DFT results

zirconium(III) nitride (ZrN) [Fm-3m, #225], unsupported (111) film with a thickness of 1.19 nm, made, 9 atomic layers, both faces Zr-terminated, 300 K, current along [1-21]
functional: r²SCAN
remark: not checked against measurements; magnetic here, unlike the bulk, perhaps spuriously
ballistic conductance per width: 8.58 G₀/nm
ballistic conductance per cross-sectional area: 0.558 ×10¹⁵ S/m²
ratio to the bulk's ballistic conductance per area: 0.493
ratio to the bulk's conductivity (at the same constant relaxation time): 0.213
share of the ballistic conductance in the majority spin channel: 36 %

alpha-quartz germanium(IV) oxide, oxygen divacancy (Va(O)–Va(O)), charge +1, spin 1/2, about C1 symmetry, nucleus: O with 2 Ge at 1.73 to 1.78 Å, 1.78 Å from the atom with the most spin, the lower in isotropic coupling's size of 2 such
functional: HSE
remark: this charge is never the stable one
net p spin on the atom (in its PAW sphere): 0.070 electrons

splitting of SiH3CH2CHCH2* into CH2CHCH2* and SiH3* on the NiSi2(111) surface with silicon as the outermost layer
functional: rev-vdW-DF2
remark: this method missed its lab check
activation barrier from the adsorbed reactant: 1.11 eV
energy of the transition state relative to the gas-phase reactant: 0.05 eV

aqueous cleavage of the Ge-Si bond of Ge(OSiH3)2(SiH3)-SiH3 (a cluster model of SiGe under its native oxide) by HF, 3 further explicit waters, etchant at 1 mol/L, associative path
functional: LC-ωPBE-D3(BJ)/SMD//B3LYP-D4
remark: this method missed its lab check
Gibbs energy of the reactant complex relative to the separated reactants (25 °C): 23.8 kJ/mol
Gibbs energy of the intermediate relative to the separated reactants (adduct, 25 °C): 52.5 kJ/mol
Gibbs energy of the second transition state relative to the separated reactants (Ge-Si breaks and H transfer, 25 °C): 163.3 kJ/mol
Gibbs energy of the product complex relative to the separated reactants (25 °C): 0.0 kJ/mol

the reaction Al(dmap)I2* → Al(dmap)I* + I* on Al-terminated θ-CuAl2(001), dmap: 1-dimethylamino-2-propoxide
functional: rev-vdW-DF2
Al-I distance in the transition state (breaking bond): 3.68 Å
magnitude of the transition state's imaginary frequency (rigid slab): 13 cm-1
net Bader charge on the adsorbate in the transition state: -1.22 e
zero-point correction to the forward barrier: 0.00 eV

the reaction Ti(N(CH3)2)(Cp)* → Ti(N(CH3)2)* + (Cp)* on Si-terminated C49-TiSi2(021) (axes a < c < b)
functional: harmonic transition-state theory on RPBE//rev-vdW-DF2
log10 of the forward rate constant in s⁻¹ (200 °C): 2.8
log10 of the forward rate constant in s⁻¹ (300 °C): 4.9
log10 of the forward rate constant in s⁻¹ (400 °C): 6.3
log10 of the backward rate constant in s⁻¹ (300 °C, per site at unit coverages): 6.8

bcc W Σ3(111)[1-10] STGB (interstitial B at the boundary), one B atom per 0.17 nm² of boundary, pulled along its normal at 0 K with the lateral lattice held, 30-site bicrystal 4.5 Å across at its narrowest with boundaries 14 Å apart
functional: GGA-PBEsol
remark: not checked against measurements; usually a few % past an instability
ideal tensile strength (the highest normal stress): 44.2 GPa

amorphous In-Ga-Zn oxide (In:Ga:Zn = 3:1:2), In atom (neighbours O at 2.08, 2.09, 2.12, 2.14, 2.26 and 2.27 Å; nearest metal In at 3.13 Å; 2.58 Å from the defect) at interstitial H (charge +1; as a hydroxyl; nearest metals In at 2.4 Å, In at 2.6 Å, In at 2.8 Å, In at 2.9 Å and In at 3.4 Å)
functional: HSE06 ΔSCF on r²SCAN geometries
remark: not checked against measurements; a learned potential made the glass; without the cell's charged background, about 0.2 eV higher per unit of positive charge
core-level In 3d binding-energy shift (relative to its element's mean in the defect-free film): -0.35 eV

reaction SiOCH(CH2N(CH3)2)(CH3)* → dmap* + Si* on Ni-terminated δ-Ni2Si(100) (axes b < a < c), dmap: 1-dimethylamino-2-propoxide
functional: harmonic transition-state theory on RPBE//rev-vdW-DF2
remark: the surface itself rearranges; the saddle has no imaginary mode on a rigid slab
log10 of the backward rate constant in s⁻¹ (300 °C, per site at unit coverages): 4.4

amorphous carbon hydrogenated to 36 at.% H (model composition C96H54), one HF molecule, at one cell's lowest site, centred 2.38 Å from the nearest atom of the undisturbed glass, closest contact H to C 2.12 Å
functional: r²SCAN on r²SCAN+rVV10 geometries
remark: not checked against measurements; the glass is a bond-switching model
solution energy (from the free gas, negative if bound): -0.43 eV

wurtzite beryllium monoxide, Cl incorporated on the O sublattice, charge +1, no free-carrier scattering, 1e20 defects/cm³
functional: HSE06 (partly with r²SCAN force constants) + T-matrix and Boltzmann transport
remark: the same calculation in r2SCAN missed its lab check on dopants that give free carriers; the defect's scattering is probably a little low
lattice thermal conductivity at 300 K (perpendicular to c): 205 W/(m K)
lattice thermal conductivity at 300 K (along c): 207 W/(m K)

PH3 adsorbed on the Al/Ni termination of NiAl(110)
functional: rev-vdW-DF2
remark: this method missed its lab check on binding energies
harmonic free energy of adsorption at 10 Pa (200 °C): 0.23 eV
harmonic free energy of adsorption at 10 Pa (300 °C): 0.45 eV
harmonic free energy of adsorption at 10 Pa (400 °C): 0.67 eV

amorphous Ta2O5 with 4.7×10¹⁴ OH/cm², reaction O-H* + Ru(dmbd)(CO)3 → O-Ru(CO)3(dmbd·H)* (Ru(dmbd)(CO)3 = tricarbonyl(2,3-dimethylbutadiene)ruthenium), 1.27 nm² cell
functional: rev-vdW-DF2//r²SCAN+rVV10
remark: r2SCAN+rVV10 missed its lab check on barriers; a lower path may exist; one patch of a glass that a learned potential made; the slab has a lower form
activation barrier (from the adsorbed state): 0.90 eV
transition-state energy (relative to the separated reactants): -0.06 eV

gas-phase ion-pair formation e⁻ + GaF3(NCMe) → GaF2(NCMe)⁺ + F⁻ + e⁻, NCMe: acetonitrile
functional: PBE0-D3(BJ)//ωB97X-D3(BJ)
remark: not checked against measurements
thermochemical threshold energy at 0 K: 8.98 eV

the gas-phase oxidative addition Rh(acac) + H2O → RhH(acac)(OH), acac: acetylacetonate
functional: ωB97X-D3(BJ)
remark: a ground state's spin is unsure
Hirshfeld charge on the Rh in the first reactant: 0.36 e

amorphous In-Ga-Zn oxide (In:Ga:Zn = 1:1:2), Zn atom (neighbours O at 1.98, 1.99 and 2.01 Å; H at 1.67 Å; nearest metal Zn at 2.73 Å; 1.67 Å from the defect) at an O vacancy holding one H (charge +1; as H on metal; the missing O was bonded to 1 In, 1 Ga and 2 Zn; nearest metals Zn at 1.9 Å, Zn at 1.9 Å, In at 2.3 Å, Ga at 2.9 Å and Ga at 3.6 Å)
functional: r²SCAN
remark: such values missed their lab check; a learned potential made the glass
quadrupole coupling C_Q of ⁶⁷Zn: 22.7 MHz
field-gradient asymmetry η: 0.28

In2O3 with an amorphous structure, In atom (bonded to 6 O; 3.75 Å from the defect) at an O vacancy (charge 0; the missing O was bonded to 3 In; nearest metals In at 1.5 Å, In at 2.0 Å, In at 2.3 Å, In at 3.4 Å and In at 3.6 Å)
functional: r²SCAN
remark: such values missed their lab check, which had only other elements; a learned potential made the glass; it may ionize in a larger cell
quadrupole coupling C_Q of ¹¹⁵In: 324 MHz
field-gradient asymmetry η: 0.27

native copper oxide modeled as Cu2O(100) with 5.6 bridging OH nm⁻², bis(ethylcyclopentadienyl)ruthenium adsorbed on a full inhibitor layer of acetic acid (bound by AcOH + OH* → C2H3O2* + H2O; 5.6 per nm²), less one molecule per cell,, 1.43 nm² cell
functional: optB88-vdW//r²SCAN+rVV10
remark: not checked against measurements
molecular adsorption energy (negative if bound): -0.93 eV

aqueous conversion of [Ni(C2H4NO2)(OH)(H2O)3] (octahedral, triplet, ligand bound by 1 amine N and 1 carboxyl O) to [Ni(C2H4NO2)(OH)(H2O)4] (octahedral, triplet, ligand bound by 1 amine N), balanced by liquid water; ligand, in any protonation state: glycinate
functional: LC-ωPBE-D3(BJ)/SMD//B3LYP-D4 with no outer waters
remark: not checked against measurements
standard Gibbs energy change at 25 °C: 35.6 kJ/mol

the reaction TaCl5* → TaCl4* + Cl* on Al-terminated Al3Ta(110)
functional: harmonic transition-state theory on RPBE//rev-vdW-DF2
remark: the program warned about an electronic state
log10 of the forward rate constant in s⁻¹ (200 °C): 9.5
log10 of the forward rate constant in s⁻¹ (300 °C): 10.0
log10 of the forward rate constant in s⁻¹ (400 °C): 10.4
log10 of the backward rate constant in s⁻¹ (300 °C, per site at unit coverages): 1.3
log10 of the reaction probability per collision from the gas (300 °C): -0.2

rutile SnO2, stress-free, space group P42/mnm, the ideal rutile cell's axes a ≤ b, single domain at 0 K and fixed strain
functional: GGA-PBEsol
remark: the same calculation in r2SCAN+rVV10 missed its lab check; the gap is narrow, which makes responses unsure
permittivity between fields of ±1 MV/cm (along b): 13.6
polarization induced by 1 MV/cm (along b): 1.11 μC/cm²
energy density stored at 1 MV/cm (along b): 0.56 J/cm³

gas-phase dissociation MoMe(CO)⁺ → Mo(CO)⁺ + CH3
functional: ωB97M-V//ωB97X-D3(BJ)
remark: not checked against measurements
dissociation energy at 0 K: 2.05 eV

the gas-phase dissociative electron attachment e⁻ + ZnMe(OSiMe3) → Zn(OSiMe3)⁻ + CH3
functional: PBE0-D3(BJ)//ωB97X-D3(BJ)
remark: not checked against measurements
thermochemical threshold energy at 0 K: 1.32 eV

Si(100)-(2×1) slab fully H-capped at the dimers, one H per dimer atom, etch step (*Si)2(*SiH)SiF + HF(g) + HF(g) → (*Si)(*SiH)SiF2 + *SiH + HF(g) (HF breaking the Si-Si back bond, with a second HF as the proton's relay), 1.18 nm² cell
functional: HSE06-D3(BJ)//r²SCAN+rVV10
remark: r2SCAN+rVV10 missed its lab check on barriers
activation barrier (from the adsorbed state): 1.57 eV
transition-state energy (relative to the separated reactants): 0.89 eV
reverse barrier (from an intermediate): 1.78 eV

Mo segregant at the Ti-terminated Ru(0001)/TiN(111) coincidence interface, one solute atom per 1.01 nm², matched at 16:13 surface cells, rotated by 13.9°, TiN strained by 0.3% and 0.3%
functional: RPBE
remark: the same calculation in r2SCAN missed its lab check; an idealized interface, with no sites tried inside the TiN; the conductor would break within itself first
Rice-Wang change in the work of separation per solute atom (negative if embrittling) (solute on the TiN fracture surface): 2.13 eV

low-density non-crystalline InGaZnO4 (mass density 4.75 g/cm³), O atom (bonded to 1 In, 1 Ga and 1 Zn; 2.61 Å from the defect) at an O vacancy holding one H (charge -1; as H on metal; the missing O was bonded to 2 In and 1 Ga; nearest metals Ga at 1.9 Å, In at 2.0 Å, In at 2.2 Å, Zn at 3.3 Å and Zn at 3.4 Å)
functional: r²SCAN
remark: not checked against measurements; a learned potential made the glass; the structure isn't a minimum in HSE06; metals trap two of the electrons, and in HSE06 such forms are almost never as stable as charge +1; without the cell's charged background, about 0.2 eV higher per unit of positive charge; with the core hole its sign may differ
initial-state O 1s binding-energy shift (relative to its element's mean in the defect-free film): 0.28 eV
initial-state O 1s binding-energy shift (relative to the same atom without the defect): 0.30 eV

divanadium phosphide (V2P) [Pnma, #62], r2SCAN structure, axes b < a < c
functional: GGA-PBEsol
mean Fermi velocity: 3.08 ×10⁵ m/s

GaAs (F-43m) at a substitutional Se doping level of 6.9×10²⁰ cm⁻³ (As-site dopant fraction x = 3.12%), periodic array of neutral dopants, at the undoped r2SCAN lattice, no spin-orbit coupling
functional: TASK on r²SCAN geometries
remark: not checked against measurements
dopant scattering potential for electrons (rms matrix element times cell volume, between states 0.96 Å⁻¹ apart and 0.42 eV from the band edge): 63 eV Å³

Br-atom loss on electron ionization of gaseous SrBr2 (products: SrBr⁺ + Br + 2 e⁻)
functional: PBE0-D3(BJ)//ωB97X-D3(BJ)
remark: not checked against measurements
thermochemical threshold energy at 0 K: 9.85 eV

unsupported slab model of β-Ga2O3(-201) built from 6 cation layers of the C2/m crystal, indexed on a 12.2 × 3.0 × 5.8 Å cell, 2×1 cell, with 2 H2O taken up on each face per 45 Å² cell
functional: r²SCAN+rVV10
remark: this method missed its lab check
surface energy (mean of both faces, relative to the crystal and free H2O at 0 K): 0.13 J/m2
energy change from the bare film (per H2O taken up, negative if favorable): -1.628 eV

amorphous SiO2 with 4.1×10¹⁴ OH/cm², reaction [C2H3O2]* + Hf(NEtMe)4 → NEtMe* + [C2H3O2]Hf(NEtMe)3 (Hf(NEtMe)4 = tetrakis(ethylmethylamido)hafnium) at a full inhibitor layer of acetic acid (bound by AcOH + OH* → C2H3O2* + H2O; 3.4 per nm²), less one molecule per cell,, 1.45 nm² cell
functional: r²SCAN+rVV10
remark: not checked against measurements; one patch of a glass that a learned potential made; the slab has a lower form
reaction energy (from the separated reactants to the adsorbed products): -1.61 eV
reaction energy (from the separated reactants to the separated products): -0.73 eV

polar Pca2₁ phase of ZrO2 with 3.12 cat.% Sr and compensating vacancies on 1.56% of O sites, clamped to the polar phase's (111) plane at -2% biaxial strain, in its own lowest orientation, one quasi-random Zr31SrO63 cell
functional: r²SCAN
remark: not checked against measurements
shortest edge of the pseudocubic cell: 5.042 Å
middle edge of the pseudocubic cell: 5.089 Å
longest edge of the pseudocubic cell: 5.251 Å